Q: What does r2SCAN meta-GGA give for the Ni-doped Σ17(410)[001] symmetric tilt grain boundary in fcc Cu (solute on the Cu site 3.2 Å away from the interface plane, boundary area of 0.79 nm² per solute atom) (remark: this method missed its lab check)?
A: The segregation energy relative to a substitutional site in bulk Cu (negative = favorable segregation) is 0.00 eV.